Crystal	System	Functional	Remark	Result
reaction Cu(hfac)(cod)(g) + 3 Al(CH3CH(CH2)CH3)3(g) → CuAl2(s) + Al(CH3CH(CH2)CH3)2(hfac)(g) + cod(g) + 7/2 CH3CH(CH3)CH3(g) + 7/2 CH3C(CH2)CH3(g)	cod: 1,5-cyclooctadiene, hfac: hexafluoroacetylacetonate	ωB97M(2) with measured sublimation enthalpies and rev-vdW-DF2's formation energy of the solid	the same calculation in ωB97M-V missed its lab check	298 K reaction enthalpy -1.85 eV
GaN(10-10), with one OH on each top Ga and one H on each top N, after replacing 1.0 OH per nm² by F	reaction OH(surface) + 1/2 F2(g) → F(surface) + 1/2 O2(g) + 1/2 H2(g), 0.99 nm² cell	r2SCAN+rVV10	not checked against measurements	mean differential reaction energy over the range from zero to this coverage -0.59 eV